With HSE06 with spin–orbit coupling, we obtain for BaSr₂Sb₂ (P3̄m1) a Seebeck coefficient α at 900 K without doping of -347 μV/K. With r²SCAN, we obtain for AgBiMo₂O₈ (I4̄) (remark: signs depend on the cell's orientation) an electro-optic coefficient r51 of 7.43 pm/V, an electro-optic coefficient r63 of -5.76 pm/V, an electro-optic coefficient r41 of -4.36 pm/V and an electro-optic coefficient r13 of 3.51 pm/V. With r2SCAN+U, we obtain for Y₂NiMnO₆ (P2₁/c) a constant-volume specific heat capacity at 298 K of 0.495 J/(g K). Calculations on electrons in Lu2MoO6 (C2/c) with HSE06 with spin–orbit coupling (remark: The electrons are so heavy that they may hop rather than move in bands, which the calculation assumes) yield a Seebeck coefficient at 900 K and a carrier concentration of 1e+18 cm⁻³ of -778 μV/K, a Seebeck coefficient at 900 K and a carrier concentration of 1e+19 cm⁻³ of -580 μV/K, a Seebeck coefficient at 900 K and a carrier concentration of 1e+20 cm⁻³ of -382 μV/K and a Seebeck coefficient at 900 K and a carrier concentration of 1e+21 cm⁻³ of -183 μV/K. With r2SCAN+U, we obtain for BiMnO(AsO₄) (P1̄) an averaged Bi self-IFC of 223 N/m, an averaged Mn self-IFC of 133 N/m, an averaged As self-IFC of 758 N/m and an averaged O self-IFC of 226 N/m. Calculations on Ca(OH)Cl (P6₃mc) with r²SCAN yield a Cl c-axis RMS displacement at 298 K of 0.112 Å and a Cl RMS displacement ⊥ c at 298 K of 0.121 Å. Calculations on mobile electrons in hexagonal perovskite RbMgH₃ with HSE06 with spin–orbit coupling yield a Seebeck coefficient at 600 K and a carrier concentration of 1e+18 cm⁻³ of -461 μV/K, a Seebeck coefficient at 600 K and a carrier concentration of 1e+19 cm⁻³ of -267 μV/K and a Seebeck coefficient at 600 K and a carrier concentration of 1e+20 cm⁻³ of -101 μV/K. With r²SCAN, we obtain for Ba3Si4 (P42/mnm) a square root of the per-axis mean-square displacement (MSD) of Ba at 0 K of 0.042 Å and a square root of the per-axis mean-square displacement (MSD) of Si at 0 K of 0.058 Å. Calculations on KYO₂ (R3̄m) (at 600 K) with r²SCAN yield a median phonon MFP for thermal transport of 7.8 nm, a median vg (heat carriers) of 3.3 km s⁻¹ and a thermal-conductivity-weighted median phonon lifetime of 2.6 ps. Calculations on Ag₂CuTaTe₄ (P4̄2m) with HSE06 with spin–orbit coupling yield an intrinsic carrier concentration at 900 K of 5.8e+15 cm⁻³. Calculations on Y(SeO₃)F (P2₁/c) (at 600 K) with r²SCAN yield a phonon frequency at which cumulative κ_lat reaches 50% of the total of 57 1/cm and a phonon frequency at which cumulative κ_lat reaches 90% of the total of 243 1/cm. With r2SCAN with spin–orbit coupling, we obtain for Ge2As2Se5 (P-3m1) (remark: The undoped crystal's own electrons and holes change the coefficient by 10 μV/K or more up to 10¹⁹ per cm³ at 600 K and up to 10¹⁹ at 900 K, and the second set's often at heavier doping and lower temperature too. Those values hang on the gap, and on giving electrons and holes the same relaxation time. r2SCAN usually makes a gap too narrow. HSE06 gives these bands a gap of 0.70 eV) an undoped electrical conductivity over relaxation time along the a axis at 300 K of 0.00038 ×10¹⁸ per Ω m s, an undoped electrical conductivity over relaxation time along the a axis at 600 K of 0.15 ×10¹⁸ per Ω m s, an undoped electrical conductivity over relaxation time along the a axis at 900 K of 1.3 ×10¹⁸ per Ω m s, a conductivity-to-relaxation-time ratio (undoped, c direction, 300 K) of 8.9e-05 ×10¹⁸ per Ω m s, a conductivity-to-relaxation-time ratio (undoped, c direction, 600 K) of 0.054 ×10¹⁸ per Ω m s and a conductivity-to-relaxation-time ratio (undoped, c direction, 900 K) of 0.57 ×10¹⁸ per Ω m s. With r2SCAN with spin–orbit coupling, we obtain for ErBi2O4Cl (P4/mmm) an undoped electrical conductivity over relaxation time along the a axis at 900 K of 0.00018 ×10¹⁸ per Ω m s and a conductivity-to-relaxation-time ratio (undoped, c direction, 900 K) of 0.00010 ×10¹⁸ per Ω m s. Calculations on olivine-type LiMgPO₄ with r²SCAN yield a phonon contribution to the Helmholtz free energy (T = 50 K) of 90 meV per atom, a phonon contribution to the Helmholtz free energy (T = 100 K) of 90 meV per atom, a phonon contribution to the Helmholtz free energy (T = 200 K) of 84 meV per atom, a phonon contribution to the Helmholtz free energy (T = 298 K) of 73 meV per atom, a phonon contribution to the Helmholtz free energy (T = 600 K) of 6 meV per atom and a phonon contribution to the Helmholtz free energy (T = 1000 K) of -135 meV per atom. With r2SCAN with spin–orbit coupling, we obtain for OsGe₂ (C2/m) (remark: The undoped crystal's own electrons and holes change the coefficient by 10 μV/K or more up to 10²⁰ per cm³ at 300 K, up to 10²⁰ at 600 K and up to 10²¹ at 900 K, and the second set's often at heavier doping and lower temperature too. Those values hang on the overlap, and on giving electrons and holes the same relaxation time. HSE06 gives these bands a gap of 0.22 eV) an intrinsic σ/τ along the most conductive axis at 300 K of 17 ×10¹⁸ per Ω m s, an intrinsic σ/τ along the most conductive axis at 600 K of 28 ×10¹⁸ per Ω m s, an intrinsic σ/τ along the most conductive axis at 900 K of 42 ×10¹⁸ per Ω m s, a σ2/τ (undoped, 300 K) of 5.9 ×10¹⁸ per Ω m s, a σ2/τ (undoped, 600 K) of 11 ×10¹⁸ per Ω m s and a σ2/τ (undoped, 900 K) of 17 ×10¹⁸ per Ω m s. Calculations on Ca₃Sn₂S₇ (P6₃) (at 300 K) with r2SCAN+rVV10 yield a phonon frequency at which cumulative κ_lat reaches 50% of the total of 40 1/cm and a phonon frequency at which cumulative κ_lat reaches 90% of the total of 83 1/cm.